| Crystal | Case | Functional | Remark | Result |
|---|---|---|---|---|
| low-density amorphous InGaZnO₄ (5.53 g/cm³) | 24 Zn atoms, defect-free, melt-quenched sample 1 | r²SCAN | such values missed their lab check; a learned potential made the glass | site-averaged absolute value of C_Q for ⁶⁷Zn (all Zn sites) 21.3 MHz; mean absolute ⁶⁷Zn quadrupolar coupling constant C_Q over the 20 sites coordinated by 4 O atoms 21.7 MHz; mean absolute ⁶⁷Zn quadrupolar coupling constant C_Q over the 4 sites coordinated by 5 O atoms 19.4 MHz |
| amorphous mixed oxide of indium, gallium and zinc in the atomic proportions 2:1:1 | 18 Zn atoms, defect-free, melt-quenched sample 6 | HSE06 on r2SCAN geometries | such values missed their lab check; a learned potential made the glass | site-averaged absolute value of C_Q for ⁶⁷Zn (all Zn sites) 25.2 MHz; mean absolute ⁶⁷Zn quadrupolar coupling constant C_Q over the 13 sites coordinated by 4 O atoms 26.6 MHz; mean absolute ⁶⁷Zn quadrupolar coupling constant C_Q over the 4 sites coordinated by 5 O atoms 13.6 MHz |